At the DFT (PBEsol) level, rubidium hydrosulfide (space group Cmc21) (under 3 GPa pressure) shows a frequency of the lowest Γ-point optical mode (negative values denote imaginary frequencies) of 37.67 cm^-1, a mean high-frequency relative permittivity of 3.538 and a static refractive index n(0) averaged over directions of 1.881. At the r²SCAN+D3(BJ) level, Hf2ZrS4Se2 (space group Cm) shows a frequency of the lowest Γ-point optical mode (negative values denote imaginary frequencies) of 58.59 cm^-1. According to DFT (PBEsol), ThSeF2 (space group Pmmn) (on the lattice of ThSF2) has a frequency of the lowest Γ-point optical mode (negative values denote imaginary frequencies) of 80.15 cm^-1. At the DFT (PBEsol) level, AlP3 (space group R-3m) shows a frequency of the lowest Γ-point optical mode (negative values denote imaginary frequencies) of 136.5 cm^-1. According to PET-OMAD-S (machine-learned potential), ScAlN2 (space group R3m) (+1% biaxial strain in the (0001) plane) has a frequency of the lowest Γ-point optical mode (negative values denote imaginary frequencies) of 169.3 cm^-1, a Tr(κL)/3 at 300 K of 73.81 W/(m·K), a lattice contribution to the thermal conductivity normal to the c axis at 300 K of 85.11 W/(m·K), a c-axis lattice thermal conductivity at 300 K of 51.19 W/(m·K) and an isotropic average of the lattice thermal conductivity tensor at 300 K in the absence of isotopic disorder of 73.87 W/(m·K). According to PET-OMat-S (machine-learned potential), Ge3SeTe2 (space group C2/c) has a frequency of the lowest Γ-point optical mode (negative values denote imaginary frequencies) of -103.9 cm^-1. At the PET-MAD-S 1.6 (machine-learned potential) level, Cu2P2Y (space group P-3m1) shows a frequency of the lowest Γ-point optical mode (negative values denote imaginary frequencies) of 105.1 cm^-1. According to SevenNet-l3i5 (machine-learned potential), W2CoNi (space group Pmm2) has a frequency of the lowest Γ-point optical mode (negative values denote imaginary frequencies) of -48.30 cm^-1.